Computed values

When a vacancy on O's site in monoclinic HfO2 (four-coordinate oxygen site, q = +2) is calculated with HSE06 (remark: a lower structure may have been missed; this charge state may not be the stable one), the distance from the vacancy to the nearest O atom is 2.21 angstrom, the distance of the 2nd closest O atom from the vacancy site is 2.28 angstrom, the distance from the vacancy to the nearest Hf atom is 2.33 angstrom, the distance of the 2nd closest Hf atom from the vacancy site is 2.35 angstrom, the distance from the vacancy to the 3rd nearest Hf atom is 2.38 angstrom and the d(vac–Hf) for the 4th nearest Hf atom is 2.41 angstrom.